Simulation summary

Crystal  Symmetry  System  Theory  Remark  ⁹³Nb Fermi contact hyperfine coupling a$_{iso}$ [MHz]
monoclinic ZrO2  P21/c  Nb on Zr's site next to a vacancy of O, charge -1, spin 1, on the O site with 4 Zr at a mean 2.21 Å, about C1 symmetry, nucleus: Nb with 6 O at 2.12 to 2.27 Å, part of the defect and with the most spin  r2SCAN on HSE06 geometries  transition-metal guests' couplings missed their lab check; much of the isotropic part may be the PAW potential's error; the PAW potential put a test molecule's isotropic part far off; the orbital term is left out, and may be large; in a test radical the isotropic part was over 25% off the all-electron value  -156
m-HfO$_2$  -  niobium atom occupying a hafnium lattice site neighboring an oxygen vacancy, charge -2, spin 1/2, on the O site with 4 Hf at a mean 2.20 Å, about C1 symmetry, nucleus: Nb with 6 O at 2.08 to 2.36 Å, part of the defect and with the most spin  DD-PBE0 on HSE06 geometries  transition-metal guests' couplings missed their lab check; much of the isotropic part may be the PAW potential's error; the PAW potential put a test molecule's isotropic part far off; the orbital term is left out, and may be large  -187